Calculated properties

GFN1-xTB (tight binding) predicts that B5N3PAs (space group Imm2) (+4.5% biaxial strain in the (100) plane) has an E(ε) − E(0) of 61.70 meV atom⁻¹ and a half-trace of the in-plane stress tensor (compression negative) of 23.98 GPa. DFT-PBEsol gives Ca4Bi2O (space group I4/mmm) (+4.5% shear strain between [001] and [110]) an E(ε) − E(0) of 4.020 meV atom⁻¹ and a shear stress of 1.122 GPa. rSCAN predicts that 2H-Si0.5Ge0.5 (+2.4% shear strain between [11-20] and [0001]) has an E(ε) − E(0) of 1.936 meV atom⁻¹ and a shear stress of 1.213 GPa. WC predicts that LiScPtSi (space group F-43m) (-2% biaxial strain in the (001) plane) has an E(ε) − E(0) of 6.458 meV atom⁻¹ and a half-trace of the in-plane stress tensor (compression negative) of -3.497 GPa. DFT-PBEsol gives Ga2AlP3 (space group P3m1) (+2% biaxial strain in the (0001) plane) an E(ε) − E(0) of 8.961 meV atom⁻¹ and a half-trace of the in-plane stress tensor (compression negative) of 3.614 GPa. DFT-PBEsol gives rubidium hydrogen sulfide (RbHS) (space group P21/m) (+0.75% biaxial strain in the (010) plane) an E(ε) − E(0) of 0.168 meV atom⁻¹ and a half-trace of the in-plane stress tensor (compression negative) of 0.146 GPa. DFT (LDA) predicts that Al2GeTe (space group I-42d) (+1.5% shear strain between [100] and [001]) has an E(ε) − E(0) of 0.696 meV atom⁻¹ and a shear stress of 0.570 GPa. DFT (r2SCAN) predicts that Al5P4As (space group I-4m2) (-3.6% uniaxial strain along [100]) has an E(ε) − E(0) of 12.09 meV atom⁻¹ and an axial stress under uniaxial loading (tensile positive) of -5.197 GPa. MEAM (force field) gives wurtzite AlN (space group P63mc) (+2% uniaxial strain along [0001], other dimensions held) an E(ε) − E(0) of 4.574 meV atom⁻¹ and an axial stress under uniaxial loading (tensile positive) of 6.969 GPa. DFT (LDA) gives ordered InAs0.25P0.25Sb0.5 (space group I-4) (+1% uniaxial strain along [001]) an E(ε) − E(0) of 0.384 meV atom⁻¹ and an axial stress under uniaxial loading (tensile positive) of 0.440 GPa. PET-OMat-S (machine-learned potential) gives triclinic CaGe2O5 (-2% biaxial strain in the (100) plane) an E(ε) − E(0) of 7.952 meV atom⁻¹ and a half-trace of the in-plane stress tensor (compression negative) of -5.478 GPa. DFT-PBEsol predicts that silicon dioxide (SiO2) (space group P21/c) (-1.6% biaxial strain in the (001) plane) has an E(ε) − E(0) of 0.307 meV atom⁻¹ and a half-trace of the in-plane stress tensor (compression negative) of -0.314 GPa.